1. Mo2FeCoIr4 (Pmmm), 2 + 2 superlattice: PBEsol DOS near EF (about ±0.4 eV) 0.873 states/eV per atom
2. LaAg2AlPb (I4mm), SL with (m, n) = (3, 3): MS-PBEl DOS near EF (about ±0.4 eV) 0.457 states/eV per atom